DFT results

NaI(100)/BaS(100), coincidence cell 2 by r²SCAN+rVV10 with HSE06 band edges => valence band offset ΔE_v (positive if lower in the substrate) -0.972 eV, conduction band offset ΔE_c (positive if lower in the substrate) 0.431 eV
MgZr3N (magnesium zirconium nitride) in Pm-3m, #221, (100) slab by r²SCAN+rVV10 => specific surface energy 1.8 J m-2
NaBr(100)/CuBr(110) by r²SCAN+rVV10 with HSE06 band edges => valence band offset ΔE_v (positive if lower in the substrate) -1.68 eV, conduction band offset ΔE_c (positive if lower in the substrate) 1.47 eV
TaSi2(10-11)/GaF3(01-12) interface, coincidence cell 2 by r²SCAN+rVV10 (remark: this method failed a lab check: work of separation) => ideal work of separation (W_sep) 1.02 J m-2
Fm-3m Ag(100) on Im-3 IrAs3(100) by r²SCAN+rVV10 (remark: this method failed a lab check: work of separation) => ideal work of separation (W_sep) 1.42 J m-2
P63/mmc AuSn(10-11) on Fm-3m NaI(100) by r²SCAN+rVV10 (remark: this method failed a lab check: work of separation) => ideal work of separation (W_sep) 0.365 J m-2
Hf9HgSn2 intermetallic in P6_3/mmc, #194 by r2SCAN => shear modulus G 51 GPa, Young's modulus 133 GPa
PtCoO2(0001)/LaSn3(100) interface by r²SCAN+rVV10 => ideal work of separation (W_sep) 4.53 J m-2, shortest interatomic distance across the interface 2.56 Å, work function difference (film minus the substrate) 1.88 eV
Au(110)/1L WSi2N4 by r²SCAN+rVV10 => W_ad (unrelaxed) 0.473 J m-2, interface distance d 2.92 Å, WF of the contact 5.03 eV, ΔE_vac on adding the sheet -0.866 eV
LiF(100)/hexagonal MoS2(0001), coincidence cell 2 by r²SCAN+rVV10 with HSE06 band edges => valence band offset ΔE_v (positive if lower in the substrate) -3.78 eV, conduction band offset ΔE_c (positive if lower in the substrate) 6.62 eV
RbCaF3(100)/Si2CN4(100) interface by r²SCAN+rVV10 => ideal work of separation (W_sep) 1.02 J m-2, shortest interatomic distance across the interface 1.66 Å, interfacial dipole -1.90 eV
P4/mmm FePt(001) on F-43m AlP(100) by r²SCAN+rVV10 (remark: this method failed a lab check: work of separation) => ideal work of separation (W_sep) 2.85 J m-2
KMgF3(100)/WSe2(0001) by r²SCAN+rVV10 with HSE06 band edges => valence band offset ΔE_v (positive if lower in the substrate) -4.18 eV, conduction band offset ΔE_c (positive if lower in the substrate) 4.20 eV
Ta4Ni2O (tantalum nickel oxide) in Fd-3m, #227 by r2SCAN => net magnetic moment μ 0.0 Bohr magnetons per atom
Fm-3m LiCl(100) on I23 Bi12GeO20(100) by r²SCAN+rVV10 => ideal work of separation (W_sep) 0.544 J m-2, shortest interatomic distance across the interface 1.90 Å, interfacial dipole 0.113 eV
Nb5N6(10-10)/SrSe(100) interface, coincidence cell 2 by r²SCAN+rVV10 => shortest interatomic distance across the interface 2.59 Å, interfacial dipole 1.29 eV
hexagonal La(0001)/AlN(0001)B interface, coincidence cell 4 by r²SCAN+rVV10 => shortest interatomic distance across the interface 2.47 Å
Sc6Hg2N (scandium mercury nitride) in Fm-3m, #225 by PBEsol => average volume per atom 19 Å^3/atom
film of Ag2F(10-10) on SrN6(001) by r²SCAN+rVV10 with HSE06 band edges (remark: this method failed a lab check: a barrier's change between two metals on one substrate) => n-type SBH 2.78 eV, p-type SBH 2.14 eV
RbF(100)/BaMoO4(001) interface by r²SCAN+rVV10 => ideal work of separation (W_sep) 0.519 J m-2, shortest interatomic distance across the interface 2.63 Å, interfacial dipole -1.56 eV
cubic C(100)/ScAlN2(010) [wurtzite (10-10)] by r²SCAN+rVV10 with HSE06 band edges => valence band offset ΔE_v (positive if lower in the substrate) 1.42 eV, conduction band offset ΔE_c (positive if lower in the substrate) 2.51 eV
F-43m ZnS(111)B on P63/mmc GaSe(0001), fit 2 by r²SCAN+rVV10 => ideal work of separation (W_sep) 0.470 J m-2, shortest interatomic distance across the interface 2.47 Å, interfacial dipole 0.715 eV
junction between In0.1875Ga0.8125As0.5625P0.4375 and In0.3125Ga0.6875As0.4375P0.5625, strained to GaAs (001) by HSE06 + spin-orbit coupling => conduction band offset ΔE_c (positive if lower in the first layer) -0.0298 eV, valence band offset ΔE_v (positive if lower in the second layer) 0.0490 eV, calculated bandgap of the first layer 1.52 eV, calculated bandgap of the second layer 1.54 eV
VCo3 in Pm-3m by r2SCAN => shear modulus G 116 GPa, Young's modulus 296 GPa